DFT results

Pt5PdCu4 in P4/mmm, (110) surface, 5.8 Å film
functional: EAM (force field)
E_surf: 2.37 J/m²

VPd3(0001) in P63/mmc, #194, 6.6 Å thick
functional: HSE06
remark: doubtful: it includes the strain energy of another functional's geometry
E_surf: 1.24 J/m²

V4Mo in R-3m, (0001) surface, 8.7 Å film
functional: HSE06
remark: doubtful: it includes the strain energy of another functional's geometry
E_surf: 3.09 J/m²

MgHgO2(001) in C2/c, #15, 10.7 Å thick
functional: PBEsol
E_surf: 0.40 J/m²

ScZrS(100) in P4/nmm, #129, 3.6 Å thick
functional: r2SCAN
E_surf: 1.42 J/m²

MgB2C2(001) in Pnnm, #58, 5.5 Å thick
functional: r2SCAN+D3(BJ)
E_surf: 2.83 J/m²

Mn2FeNi(100) in I-4m2, #119, 5.2 Å thick
functional: SevenNet-l3i5 (machine-learned potential)
E_surf: 2.14 J/m²

FeCo4Ni7(001) in P-1, #2, 6.0 Å thick
functional: PBEsol
E_surf: 2.43 J/m²